* cubic YCdAl₄ (F4̄3m): mBEEF density of states N(E) averaged over approximately E_F ± 0.2 eV 0.637 states/eV per atom
* tetragonal BaSr₄Y₄ (I4/mmm), on the lattice of BaSr4Ca4: r2SCAN meta-GGA density of states N(E) averaged over approximately E_F ± 0.2 eV 2.452 states/eV per atom
* tetragonal Ta₄Co₅P₅ (I4̄), at 4 GPa: HSE06 hybrid DFT average volume per atom 14.2 Å^3/atom
* rhombohedral ZnAl₄P₄S (R3m): DFT (PBEsol) CBM effective mass 0.35 m_e
* orthorhombic YbCl₂ (Pnnm), on the lattice of YbBr2: r2SCAN meta-GGA bulk modulus B_0 16 GPa
* Rb2CaSn2Se4 (C2/m): PET-OMat-S (machine-learned potential) (remark: without LO-TO splitting) ω_max(Γ) 205 1/cm
* tetragonal TeS₂ (P4₁2₁2): DFT (PBEsol) median optical transition energy 2.460 eV
* hexagonal NaPuCO₅ (P6₃/mmc): r2SCAN meta-GGA total magnetic moment per atom 0.38 μ_B/atom
* hexagonal Mg₃Y₃AuSi₂ (P6̄2m): r2SCAN meta-GGA (remark: without LO-TO splitting) ω_max(Γ) 302 1/cm
* Sb3Ga3N5As (P3m1), at 3 GPa: rev-vdW-DF2 average volume per atom 16.4 Å^3/atom
* Pd3InSn2 (P6/mmm), on the lattice of Ni3InSn2: WC computed energy gap 0.00 eV
* monoclinic AgPAsN (C2), C2 order with 50% unlike pairs: r2SCAN meta-GGA (remark: doubtful) E_form 0.14 eV/atom